DFT results

r²SCAN gives Pd13Mg2 (#2) a mean Bader effective charge QB of Mg of 1.61 e and a mean Bader effective charge QB of Pd of -0.25 e.
r²SCAN gives InPtPdMn (#119) a mean Bader effective charge QB of Mn of 0.95 e, a mean Bader effective charge QB of Pd of -0.56 e, a mean Bader effective charge QB of Pt of -1.14 e and a mean Bader effective charge QB of In of 0.75 e.
r²SCAN predicts that hexagonal yttrium trihydride (#165) has a mean Bader effective charge QB of Y of 1.97 e and a mean Bader effective charge QB of H of -0.66 e.
r2SCAN+U gives SnFeF4 (#15) a mean Bader effective charge QB of Fe of 1.61 e, a mean Bader effective charge QB of Sn of 1.62 e and a mean Bader effective charge QB of F of -0.81 e.
r²SCAN predicts that Cu3Ni (#12) has a mean Bader effective charge QB of Ni of -0.08 e and a mean Bader effective charge QB of Cu of 0.03 e.
r²SCAN predicts that LaCa5 (#123) has a mean Bader effective charge QB of Ca of 0.33 e and a mean Bader effective charge QB of La of -1.61 e.
r2SCAN+rVV10 gives tetragonal BiOBr (P4/nmm) a mean Bader effective charge QB of Bi of 1.87 e, a mean Bader effective charge QB of O of -1.24 e and a mean Bader effective charge QB of Br of -0.63 e.
r²SCAN gives Fe2Ca2P2N (#12) a mean Bader effective charge QB of Ca of 1.45 e, a mean Bader effective charge QB of Fe of 0.70 e, a mean Bader effective charge QB of P of -1.35 e and a mean Bader effective charge QB of N of -1.60 e.
r²SCAN predicts that Sn7Mn4Tm4 (#139) has a mean Bader effective charge QB of Tm of 1.46 e, a mean Bader effective charge QB of Mn of 0.35 e and a mean Bader effective charge QB of Sn of -1.03 e.
r²SCAN predicts that Ta5Ge3 (#140) has a mean Bader effective charge QB of Ta of 0.75 e and a mean Bader effective charge QB of Ge of -1.24 e.
r2SCAN+U predicts that Ba3BiFe2O9 (P-3m1) has a mean Bader effective charge QB of Ba of 1.59 e, a mean Bader effective charge QB of Bi of 2.52 e, a mean Bader effective charge QB of Fe of 1.94 e and a mean Bader effective charge QB of O of -1.24 e.
r²SCAN gives EuNaS2 (#166) a mean Bader effective charge QB of Na of 0.87 e, a mean Bader effective charge QB of Eu of 1.76 e and a mean Bader effective charge QB of S of -1.31 e.
r²SCAN predicts that ErLaS3 (#11) has a mean Bader effective charge QB of La of 1.93 e, a mean Bader effective charge QB of Er of 1.97 e and a mean Bader effective charge QB of S of -1.30 e.
r2SCAN+rVV10 gives UZnCsTe3 (#63) a mean Bader effective charge QB of Cs of 0.78 e, a mean Bader effective charge QB of Zn of 0.52 e, a mean Bader effective charge QB of U of 1.70 e and a mean Bader effective charge QB of Te of -1.00 e.
r2SCAN+U gives CoP2O7 (#14) a mean Bader effective charge QB of Co of 1.83 e, a mean Bader effective charge QB of P of 3.88 e and a mean Bader effective charge QB of O of -1.37 e.
r²SCAN gives SnPd6Ca12 (#204) a mean Bader effective charge QB of Ca of 1.23 e, a mean Bader effective charge QB of Pd of -1.94 e and a mean Bader effective charge QB of Sn of -2.80 e.